Relaxed structures from a DFT study of a Si vacancy near the interface of SiO2 on 4H-SiC(11-20)

They can include metastable forms and reference structures, such as a clean host or a free molecule. Learned potentials proposed many of the starting structures, and made any amorphous part.

A periodic cell (C80H4O57Si105, charge +1, net moment 1 μB), relaxed in HSE06:
246
Lattice="10.6618 0 0 0 10.0772 0 0.455 0.5969 26.1351" pbc="T T T"
Si 2.798 0.148 0.637
C 2.828 2.072 0.608
C 8.103 2.113 0.568
C 6.412 9.519 0.637
Si 8.114 0.208 0.744
C 4.546 7.073 0.679
Si 6.338 7.619 0.691
Si 1.024 2.629 0.785
Si 6.331 2.725 0.811
C 0.932 4.525 0.817
Si 4.571 5.186 0.758
Si 9.922 5.349 0.839
C 10.046 7.216 0.772
C 1.075 9.508 0.769
C 6.335 4.593 0.885
Si 1.172 7.665 0.911
Si 5.445 0.148 2.182
Si 0.123 0.165 2.237
Si 3.698 2.663 2.204
Si 9.021 2.723 2.166
C 3.671 9.613 2.213
C 0.119 2.049 2.281
C 5.461 2.036 2.299
C 3.685 4.547 2.277
C 9.025 4.614 2.332
Si 1.912 5.157 2.315
C 7.266 7.107 2.255
Si 3.715 7.709 2.263
Si 9.041 7.768 2.257
C 9.011 9.653 2.259
Si 7.249 5.225 2.372
C 1.98 7.026 2.396
Si 2.798 0.164 3.757
Si 8.122 0.188 3.777
C 2.795 2.055 3.76
C 8.133 2.082 3.751
Si 1.014 2.67 3.805
Si 6.353 2.685 3.818
C 1.014 4.552 3.849
Si 4.58 5.199 3.811
C 4.608 7.097 3.792
C 9.91 7.107 3.813
Si 1.031 7.714 3.836
Si 6.372 7.733 3.784
C 1.025 9.602 3.778
C 6.351 9.619 3.75
C 6.354 4.574 3.898
Si 9.914 5.211 3.855
Si 0.129 0.155 5.311
Si 5.464 0.172 5.305
C 0.125 2.046 5.337
Si 3.689 2.68 5.304
Si 9.019 2.679 5.303
C 3.691 4.568 5.341
Si 1.92 5.197 5.347
C 7.248 7.108 5.331
Si 3.689 7.725 5.311
Si 9.012 7.72 5.332
C 3.686 9.614 5.301
C 9.01 9.616 5.322
C 5.478 2.083 5.362
C 9.011 4.561 5.413
Si 7.242 5.226 5.433
C 1.913 7.089 5.361
Si 2.792 0.156 6.837
C 2.795 2.048 6.836
C 4.561 7.103 6.841
C 6.349 9.599 6.848
C 8.129 2.084 6.858
Si 1.03 2.659 6.856
Si 6.353 2.738 6.907
C 1.039 4.547 6.889
Si 4.568 5.218 6.874
Si 9.959 5.176 6.893
C 9.901 7.058 6.877
Si 1.024 7.707 6.878
Si 6.333 7.7 6.851
C 1.009 9.595 6.852
Si 8.116 10.228 6.851
C 6.388 4.671 7.052
C 10.803 2.037 8.402
C 5.45 2.057 8.389
Si 9.056 2.605 8.378
Si 3.675 2.678 8.37
C 3.683 4.565 8.387
Si 1.933 5.196 8.401
C 6.813 5.353 8.389
C 7.153 6.894 8.378
C 1.917 7.088 8.397
Si 8.962 7.631 8.384
Si 3.686 7.728 8.372
C 3.676 9.611 8.373
C 8.981 9.555 8.376
Si 5.451 10.242 8.371
Si 10.774 10.195 8.386
C 6.393 4.673 9.734
C 2.787 2.046 9.892
C 8.123 2.088 9.893
Si 6.348 2.741 9.875
C 1.047 4.552 9.922
Si 4.574 5.219 9.897
Si 9.97 5.182 9.889
C 4.567 7.103 9.894
C 9.911 7.061 9.89
Si 1.029 7.713 9.918
Si 6.34 7.704 9.899
C 1.002 9.603 9.922
C 6.344 9.603 9.892
Si 2.785 10.233 9.909
Si 8.112 10.229 9.898
Si 1.026 2.665 9.951
C 5.461 2.095 11.428
Si 3.673 2.681 11.414
Si 9.005 2.681 11.442
C 3.703 4.561 11.432
C 9.026 4.565 11.367
Si 7.256 5.231 11.355
C 1.922 7.099 11.444
C 7.275 7.114 11.414
Si 3.695 7.719 11.42
Si 9.04 7.726 11.436
C 3.677 9.609 11.44
C 9.004 9.618 11.425
Si 5.443 10.262 11.424
C 10.771 2.072 11.495
Si 1.94 5.208 11.463
Si 10.779 10.249 11.463
C 2.737 2.036 12.887
C 6.386 4.58 12.921
Si 9.957 5.234 12.915
C 4.646 7.04 12.877
Si 6.377 7.747 12.929
C 8.085 2.046 12.958
Si 1.02 2.72 13.047
Si 6.335 2.697 12.996
C 1.082 4.619 13.014
Si 4.602 5.163 12.973
C 9.951 7.112 12.964
Si 1.072 7.744 12.997
C 0.998 9.619 12.988
C 6.3 9.639 12.955
Si 2.764 10.235 12.975
Si 8.079 10.226 12.963
Si 3.574 2.598 14.41
Si 8.978 2.731 14.407
C 9.035 4.611 14.409
Si 7.287 5.308 14.421
Si 3.859 7.687 14.381
C 8.986 9.558 14.436
C 5.363 2.05 14.528
C 2.075 7.209 14.511
C 7.258 7.167 14.465
Si 9.016 7.703 14.492
C 3.712 9.529 14.468
Si 10.695 10.219 14.491
C 10.722 2.04 14.57
C 3.73 4.5 14.555
Si 1.997 5.33 14.57
Si 5.444 10.228 14.551
H 8.491 9.928 15.341
H 2.878 2.082 15.604
O 4.763 7.27 15.708
O 5.462 2.684 15.832
O 6.434 4.989 15.77
O 0.955 5.052 15.78
O 9.701 6.921 15.801
O 0.559 9.464 15.834
O 3.058 9.479 15.773
O 6.205 9.47 15.793
O 8.449 2.348 15.922
Si 10.012 5.315 15.861
Si 1.784 8.411 15.949
O 0.325 2.437 15.955
Si 4.993 4.277 15.96
Si 6.297 7.827 15.952
Si 9.674 2.816 16.91
O 9.581 4.437 17.156
O 1.661 7.624 17.337
O 4.39 4.602 17.402
O 6.94 7.499 17.404
O 9.676 2.101 18.317
Si 1.707 7.809 18.944
Si 7.151 8.114 18.908
Si 4.545 4.295 18.977
O 8.586 8.872 18.978
O 5.836 9.03 19.136
O 3.272 8.081 19.229
O 3.965 2.846 19.292
O 0.594 8.919 19.332
O 6.101 4.331 19.374
O 3.755 10.468 19.627
O 3.73 5.362 19.844
O 1.382 6.486 19.823
Si 9.317 2.138 19.891
Si 4.397 9.037 19.863
Si 9.812 9.222 19.998
O 7.77 2.484 20.13
O 7.189 7.068 20.128
Si 3.307 1.763 20.261
O 1.714 1.978 20.279
O 9.672 0.681 20.43
O 10.179 3.218 20.718
Si 6.874 3.709 20.653
Si 2.461 5.721 20.77
Si 0.995 2.993 21.308
O 7.732 4.878 21.34
O 1.762 4.409 21.378
O 9.722 8.45 21.405
O 4.583 8.662 21.422
Si 7.17 6.365 21.583
O 3.73 1.806 21.817
O 5.829 3.238 21.766
O 3.016 6.618 22.002
O 5.654 6.38 22.162
Si 4.399 7.377 22.384
Si 5.01 2.221 22.687
O 8.102 7.027 22.722
O 1.006 2.342 22.801
Si 8.984 8.371 22.83
O 5.902 0.939 23.032
O 7.993 9.592 23.174
O 4.384 7.88 23.919
Si 7.191 0.67 23.962
O 8.081 2.027 23.991
O 10.12 8.276 23.991
O 4.542 2.921 24.056
O 10.039 3.781 24.103
Si 0.858 3.147 24.188
O 2.224 4.03 24.386
O 7.588 4.557 24.504
Si 8.648 3.305 24.798
Si 3.644 3.668 25.147
Si 3.953 8.337 25.392
Si 10.297 8.968 25.429
O 6.48 10.47 25.424
O 7.45 7.399 25.513
O 3.867 9.974 25.508
O 4.325 5.086 25.579
Si 7.768 5.783 25.572
O 0.965 9.938 25.564
O 9.151 10.104 25.57
O 0.77 2.447 25.654
O 2.47 7.731 25.736
H 6.01 2.887 25.784
O 9.372 5.626 25.756
H 1.902 5.527 26.078

A periodic cell (C160H8O114Si211, charge +2), relaxed in HSE06:
493
Lattice="10.6618 10.0772 0 -10.6618 10.0772 0 0.455 0.5969 26.1351" pbc="T T T"
C -4.249 9.521 0.625
C 6.419 9.517 0.632
Si -7.863 10.23 0.635
Si 2.8 10.227 0.633
C 2.826 12.15 0.598
C -7.831 12.154 0.607
C -2.559 12.189 0.553
C 8.105 12.191 0.55
C -6.114 7.076 0.674
C 4.554 7.074 0.681
Si -4.321 7.62 0.678
Si 6.343 7.619 0.695
Si -2.546 10.284 0.733
Si 8.118 10.289 0.734
Si 4.571 15.265 0.74
Si 1.029 2.636 0.781
C 0.941 4.532 0.807
C -4.326 4.595 0.843
Si 4.577 5.187 0.756
Si -0.736 5.352 0.809
C -0.608 7.219 0.759
C -9.586 9.514 0.765
C 1.08 9.51 0.763
Si 1.024 12.709 0.776
Si -4.329 12.803 0.8
Si 6.332 12.803 0.785
C 0.933 14.606 0.802
Si -0.738 15.429 0.812
C -0.615 17.298 0.764
Si 1.178 7.667 0.905
C -4.321 14.672 0.878
Si 1.172 17.748 0.907
Si -1.64 2.73 2.149
Si -1.64 12.801 2.148
Si 0.125 0.174 2.233
C -3.391 7.108 2.24
Si -1.612 7.768 2.246
C -6.99 9.617 2.21
C 3.675 9.613 2.211
C -1.647 9.654 2.247
Si -5.215 10.224 2.172
Si 0.126 10.243 2.232
Si 5.448 10.224 2.171
Si -6.962 12.743 2.202
Si 3.695 12.741 2.192
C 0.122 2.057 2.277
C -1.631 4.62 2.293
C 3.694 4.551 2.279
Si -3.412 5.224 2.327
Si 1.919 5.161 2.31
C 7.273 7.106 2.268
Si -6.946 7.712 2.259
Si 3.721 7.712 2.261
C 9.014 9.659 2.25
C -5.199 12.114 2.289
C 0.119 12.128 2.272
C 5.46 12.11 2.273
C 3.681 14.625 2.259
C -1.634 14.693 2.296
Si 1.911 15.237 2.303
Si -1.614 17.852 2.251
C 1.99 7.03 2.392
Si -3.405 15.3 2.362
C 1.98 17.108 2.392
C -4.309 9.616 3.738
C 6.357 9.616 3.746
C -2.53 12.159 3.733
C 8.129 12.168 3.733
Si 1.015 2.68 3.804
C -4.322 4.573 3.83
C 1.034 4.562 3.845
Si -0.742 5.213 3.821
Si 4.588 5.198 3.813
C -6.057 7.098 3.789
C -0.737 7.112 3.797
C 4.619 7.097 3.797
Si -4.286 7.728 3.775
Si 1.044 7.717 3.835
Si 6.374 7.736 3.791
C -9.637 9.61 3.775
C 1.03 9.605 3.775
Si -7.863 10.245 3.755
Si 2.799 10.242 3.753
Si -2.537 10.264 3.765
Si 8.125 10.279 3.766
C -7.865 12.138 3.759
C 2.79 12.133 3.75
Si -4.306 12.757 3.803
Si 1.01 12.752 3.797
Si 6.346 12.763 3.789
C 1.011 14.634 3.834
Si -0.748 15.288 3.815
Si 4.566 15.276 3.794
C -0.751 17.191 3.806
Si 1.032 17.799 3.833
C -4.304 14.65 3.895
Si 0.131 0.173 5.308
C 0.123 2.059 5.333
Si -1.648 2.701 5.293
C -1.644 4.583 5.34
Si -3.423 5.209 5.342
C -3.408 7.102 5.317
Si -6.971 7.721 5.316
Si -1.636 7.726 5.319
Si 3.712 7.727 5.314
C -6.979 9.612 5.3
C -1.648 9.617 5.304
C 3.691 9.612 5.306
C 9.009 9.63 5.311
Si -5.201 10.235 5.291
Si 0.131 10.239 5.309
Si 5.454 10.259 5.28
C -5.196 12.145 5.338
C 0.123 12.13 5.33
C 5.453 12.144 5.324
Si -6.977 12.758 5.306
Si -1.644 12.753 5.287
Si 3.671 12.764 5.296
C -1.642 14.643 5.335
C 3.664 14.653 5.334
Si -1.638 17.823 5.321
C 3.733 4.573 5.366
Si 1.935 5.202 5.362
C 1.942 7.098 5.368
C 7.262 7.098 5.379
Si -3.387 15.273 5.415
Si 1.884 15.28 5.355
C 1.901 17.175 5.367
C -6.084 7.099 6.846
Si -4.306 7.716 6.844
Si 6.346 7.799 6.836
C -4.315 9.606 6.834
C 6.352 9.647 6.845
Si -7.871 10.238 6.836
Si -2.536 10.221 6.837
Si 2.789 10.252 6.837
Si 8.128 10.281 6.833
C -7.875 12.132 6.836
C -2.538 12.119 6.835
C 2.778 12.145 6.838
C 8.119 12.159 6.84
Si 1.012 2.687 6.863
C -4.318 4.582 6.871
C 1.025 4.573 6.878
Si -0.751 5.21 6.863
Si 4.621 5.192 6.918
C -0.741 7.105 6.857
C 4.626 7.093 6.877
Si 1.031 7.728 6.873
C -9.656 9.612 6.855
C 1.017 9.618 6.854
Si -4.304 12.701 6.878
Si 0.999 12.764 6.862
Si 6.34 12.777 6.855
C 0.959 14.654 6.898
Si -0.832 15.274 6.873
Si 4.566 15.284 6.858
C -0.802 17.176 6.879
Si 1.016 17.805 6.883
C -4.178 14.673 7.092
C 0.119 2.069 8.405
Si -1.654 2.702 8.384
C -1.642 4.584 8.392
C 3.683 4.56 8.389
Si -3.421 5.21 8.397
Si 1.91 5.206 8.403
C -3.412 7.102 8.38
C 1.93 7.103 8.399
Si -6.974 7.718 8.375
Si -1.636 7.72 8.387
Si 3.691 7.736 8.374
C -6.989 9.605 8.375
C -1.651 9.61 8.379
C 3.683 9.62 8.374
C 8.997 9.647 8.38
Si -5.212 10.216 8.374
Si 0.119 10.244 8.389
Si 5.444 10.279 8.374
Si 10.795 10.261 8.389
C -5.215 12.116 8.392
C 0.103 12.155 8.405
C 5.446 12.158 8.393
Si -6.996 12.745 8.372
Si -1.681 12.706 8.383
Si 3.665 12.773 8.374
C -1.905 14.675 8.392
C 3.666 14.657 8.391
C -3.42 14.792 8.397
Si 1.889 15.284 8.404
C 1.904 17.177 8.4
Si -1.623 17.877 8.391
C -4.174 14.669 9.702
Si 1.008 2.691 9.949
C -4.311 4.583 9.931
C 1.032 4.577 9.936
Si -0.745 5.211 9.921
Si 4.628 5.191 9.857
C -6.077 7.097 9.895
C -0.733 7.104 9.916
C 4.64 7.091 9.857
Si -4.299 7.717 9.912
Si 1.034 7.732 9.926
Si 6.368 7.794 9.9
C -9.662 9.619 9.925
C -4.32 9.608 9.911
C 1.009 9.625 9.924
C 6.349 9.647 9.898
Si -7.878 10.237 9.914
Si -2.54 10.219 9.919
Si 2.782 10.251 9.912
Si 8.123 10.28 9.924
C -7.882 12.129 9.896
C -2.544 12.118 9.925
C 2.771 12.142 9.897
C 8.113 12.159 9.921
Si -4.31 12.701 9.911
Si 6.335 12.779 9.936
C 0.969 14.657 9.918
Si -0.822 15.275 9.911
Si 4.572 15.283 9.923
C -0.787 17.175 9.896
Si 1.022 17.809 9.921
Si 0.996 12.768 9.951
C -1.628 4.584 11.447
C 3.744 4.565 11.41
C -3.381 7.105 11.436
C 1.951 7.105 11.438
C 7.29 7.099 11.368
Si -6.964 7.712 11.421
Si 3.722 7.717 11.414
C -6.988 9.604 11.446
C -1.654 9.616 11.449
C 3.682 9.604 11.436
C 9.003 9.629 11.442
Si -5.222 10.244 11.444
Si -6.993 12.758 11.415
Si 3.656 12.763 11.429
C -1.626 14.643 11.45
C 3.674 14.643 11.447
Si -3.372 15.274 11.379
C 1.912 17.182 11.445
C 0.107 2.084 11.504
Si -1.662 2.701 11.462
Si -3.408 5.21 11.461
Si 1.952 5.212 11.452
Si -1.608 7.73 11.456
Si 0.119 10.254 11.47
Si 5.434 10.268 11.451
Si 10.781 10.265 11.472
C -5.213 12.154 11.456
C 0.107 12.153 11.507
C 5.436 12.152 11.471
Si -1.658 12.752 11.466
Si 1.903 15.289 11.464
Si -1.609 17.825 11.454
C -6.018 7.038 12.887
C 4.66 7.037 12.871
Si -4.281 7.739 12.946
Si 6.381 7.746 12.919
C -7.923 12.118 12.891
C 2.731 12.111 12.903
C -4.272 14.653 12.928
C -4.291 4.574 13.007
C 1.101 4.626 13.022
Si -0.701 5.234 12.956
Si 4.611 5.16 12.972
C -0.695 7.114 12.988
Si 1.086 7.744 13.001
C -4.361 9.634 12.974
C 1.003 9.619 12.994
C 6.307 9.632 12.961
Si -7.897 10.237 12.981
Si -2.58 10.222 12.981
Si 2.766 10.232 12.98
Si 8.083 10.237 12.98
C -2.578 12.12 12.983
C 8.082 12.13 12.986
Si -4.325 12.767 13.016
Si 6.327 12.771 13.031
C 1.077 14.699 13.037
Si 4.587 15.238 12.998
Si -0.707 15.308 12.96
C -0.709 17.192 12.978
Si 1.074 17.827 13.005
C 0.997 19.702 12.996
Si 1.021 2.729 13.052
Si 1.014 12.8 13.06
Si -1.68 2.739 14.434
Si -6.804 7.69 14.389
Si 3.867 7.683 14.378
Si -7.088 12.678 14.414
Si 3.568 12.673 14.428
Si -1.685 12.807 14.432
Si -3.367 15.382 14.433
C -1.62 4.617 14.458
Si -3.376 5.306 14.485
C -3.398 7.166 14.488
C 2.088 7.209 14.514
C 7.267 7.163 14.452
Si -1.635 7.701 14.514
C -6.951 9.533 14.476
C 3.719 9.524 14.468
C -1.671 9.557 14.455
C 8.988 9.562 14.451
Si 0.038 10.217 14.5
Si 10.698 10.226 14.501
C -5.3 12.127 14.542
C -1.626 14.688 14.451
C 2.074 17.29 14.52
Si -1.639 17.785 14.505
C 0.066 2.046 14.58
C 3.737 4.502 14.554
Si 2.004 5.331 14.575
Si -5.219 10.227 14.566
Si 5.446 10.224 14.562
C 0.059 12.116 14.584
C 5.356 12.121 14.552
C 3.721 14.575 14.579
Si 1.993 15.409 14.589
H -2.163 9.931 15.361
H 8.497 9.934 15.357
H -7.786 12.17 15.609
H 2.873 12.156 15.622
O -5.9 7.275 15.716
O 4.773 7.262 15.702
O -4.23 5.007 15.84
O 0.969 5.06 15.793
O -0.952 6.925 15.83
O -7.607 9.484 15.781
O -4.459 9.474 15.811
O 0.572 9.463 15.841
O 3.069 9.475 15.775
O 6.211 9.463 15.799
O -5.197 12.767 15.842
O 5.471 12.768 15.846
O -4.229 15.075 15.776
O 0.951 15.14 15.803
O -0.969 17.002 15.821
O 0.559 19.544 15.844
Si -0.636 5.319 15.895
Si 6.303 7.82 15.948
O -2.21 12.423 15.948
Si -0.653 15.395 15.895
O 0.341 2.442 15.964
Si -4.365 7.83 15.966
Si 1.794 8.408 15.952
O 8.465 12.425 15.953
O 0.328 12.518 15.967
Si -5.669 14.358 15.964
Si 4.99 14.357 15.983
Si 1.783 18.492 15.957
Si -0.964 2.816 16.931
Si -0.981 12.891 16.93
O -1.046 4.435 17.195
O -1.071 14.511 17.192
O 1.671 7.62 17.34
O 1.659 17.7 17.343
O 4.388 4.61 17.405
O -3.725 7.502 17.418
O 6.951 7.491 17.398
O 4.363 14.675 17.417
O -0.954 2.089 18.332
O -0.976 12.162 18.33
Si 1.712 7.805 18.946
Si -3.511 8.121 18.918
Si 7.157 8.109 18.904
Si 1.71 17.885 18.949
O -2.075 8.876 18.981
O 8.591 8.868 18.974
Si -6.115 14.368 18.978
Si 4.539 14.37 18.988
O -4.824 9.039 19.145
O 5.84 9.021 19.127
O -7.384 8.074 19.227
O 3.277 8.074 19.233
O 0.598 8.914 19.332
O -6.693 12.916 19.281
O 3.965 12.919 19.302
O 0.6 18.998 19.337
O -4.557 14.4 19.37
O 6.099 14.407 19.371
O -6.918 10.462 19.63
O 3.759 10.462 19.627
O 1.388 6.482 19.826
O 1.384 16.563 19.831
Si -1.338 2.133 19.9
O 3.735 5.352 19.853
Si -6.266 9.035 19.866
Si 4.403 9.032 19.862
Si -1.342 12.205 19.902
O 3.732 15.436 19.862
Si -0.846 9.217 20.001
Si -0.847 19.296 19.999
O -3.473 7.075 20.139
O 7.195 7.065 20.126
O -2.89 12.552 20.134
O 7.776 12.564 20.118
O 1.713 1.984 20.273
Si -7.356 11.84 20.256
Si 3.307 11.831 20.264
O 1.713 12.049 20.278
O -0.984 10.751 20.445
O 9.667 10.751 20.442
Si 6.876 13.783 20.646
O -0.484 3.211 20.737
O -0.483 13.289 20.725
Si -3.784 13.781 20.65
Si 2.465 5.718 20.776
Si 2.458 15.795 20.781
Si 1 2.991 21.314
O -2.932 4.877 21.337
Si 0.997 13.063 21.31
O -2.924 14.951 21.334
O 1.763 4.408 21.386
O -0.94 8.434 21.401
O -6.082 8.658 21.424
O 4.595 8.659 21.42
O 1.76 14.48 21.383
O -0.939 18.513 21.4
Si -3.494 6.362 21.588
Si -3.486 16.437 21.581
O -6.932 11.89 21.81
O 3.729 11.873 21.819
O -4.829 13.317 21.766
O 5.834 13.302 21.759
O 3.023 6.618 22.005
O 3.013 16.692 22.014
O -5.009 6.376 22.167
O 5.66 6.375 22.16
Si -6.264 7.374 22.387
Si 4.408 7.375 22.383
O -2.558 7.02 22.729
Si -5.652 12.298 22.683
Si 5.011 12.291 22.683
O -2.555 17.096 22.724
O 1.022 2.332 22.803
Si -1.676 8.365 22.827
O 1.008 12.407 22.8
Si -1.674 18.441 22.826
O -4.763 11.012 23.022
O 5.9 11.007 23.032
O -2.669 9.588 23.164
O 7.993 9.583 23.167
O -6.275 7.884 23.919
O 4.397 7.88 23.919
Si -3.472 10.744 23.95
O -0.536 8.28 23.983
Si 7.195 10.74 23.956
O -2.585 12.103 23.975
O 8.084 12.098 23.977
O 4.541 12.998 24.048
O -0.536 18.355 23.985
O -0.616 3.773 24.088
O -6.118 12.996 24.054
O -0.626 13.852 24.088
Si 0.867 3.143 24.185
Si 0.856 13.219 24.181
O 2.229 4.03 24.382
O 2.22 14.103 24.377
O -3.064 4.554 24.474
O -3.078 14.632 24.497
Si -2.01 3.302 24.778
Si -2.017 13.379 24.783
Si 3.648 3.669 25.144
Si 3.641 13.745 25.136
Si -6.707 8.343 25.39
Si 3.963 8.339 25.39
Si -0.358 8.973 25.42
O -4.181 10.472 25.413
O 6.486 10.463 25.419
Si -0.361 19.051 25.422
Si -2.889 5.787 25.536
O -3.212 7.406 25.495
O 7.457 7.403 25.518
O -6.794 9.979 25.506
O 3.875 9.975 25.506
O 4.33 5.088 25.578
O 0.971 9.943 25.558
O -1.508 10.106 25.558
O 9.152 10.107 25.559
O 4.317 15.167 25.564
Si -2.889 15.861 25.56
O 0.967 20.022 25.56
O 0.774 2.451 25.654
O -1.283 5.642 25.717
O 2.479 7.734 25.732
O 0.764 12.526 25.65
O -1.282 15.714 25.721
O 2.47 17.814 25.732
H -4.655 12.969 25.775
H 6.015 12.959 25.757
H 1.92 5.529 26.071
H 1.91 15.604 26.066
